Computed values

* O8 Sn1 V3 in No. 3: hybrid DFT (HSE06) magnetic moment 0.2 μB per atom
* Fe1 O6 Ru1 Sr1 in No. 163: DFT (PBEsol) (remark: doubtful: a reported test of magnetic order or of stability may not show what is said of it) magnetic moment 0.0 μB per atom
* Ba2MnS4 in Fmmm: BEEF-vdW (remark: not the ground state) magnetic moment 0.0 μB per atom
* O in P42/mnm, at 1.5 GPa: LDA+SOC magnetic moment 1.0 μB per atom
* Fe3 Mn3 Ni1 Pt1 in No. 99: DFT (r2SCAN) magnetic moment 2.6 μB per atom
* Ag1 Co7 in No. 187: r2SCAN+rVV10 magnetic moment 1.6 μB per atom
* Ag2MnSeO6 in R3, on the lattice of Ag2MnTeO6: LAK magnetic moment 0.3 μB per atom
* Co1 Fe2 Mn1 in No. 139: PBEsol+SOC (remark: doubtful: the run may have ended in a false, metastable or unconverged electronic or spin state) magnetic moment 0.5 μB per atom